DFT results

r²SCAN run on sodium bismuth oxide Na₃BiO₃ in I4̄3m finished: average QTAIM charge of Na = 0.86 e, average QTAIM charge of Bi = 1.51 e, average QTAIM charge of O = -1.37 e
r²SCAN run on calcium nickel phosphide CaNi₅P₂ in Immm finished: average QTAIM charge of Ca = 1.38 e, average QTAIM charge of Ni = -0.03 e, average QTAIM charge of P = -0.61 e
r²SCAN run on Ca₃Si₄P₆ in P2₁/m finished: average QTAIM charge of Ca = 1.49 e, average QTAIM charge of Si = 1.58 e, average QTAIM charge of P = -1.80 e
r²SCAN run on PrNi5Sn in P63/mmc finished: average QTAIM charge of Pr = 1.47 e, average QTAIM charge of Ni = -0.32 e, average QTAIM charge of Sn = 0.13 e